α-quartz SiO2(0001) with 9.7 geminal SiOH/nm², band of the Si-O stretch of OH bonded to Si (mixed with the antisymmetric Si-O stretch of OH bonded to Si; the higher in wavenumber of 2 such; 3 modes per cell) at the reacting site after the step O-H* + HfCl4 → O-HfCl3* + HCl, in-plane cell area of 1.4 nm² by PBEsol (remark: not checked against measurements; the product may have lower forms; rough, from few k-points) => infrared intensity (per cell, summed over both in-plane directions) 1200 km/mol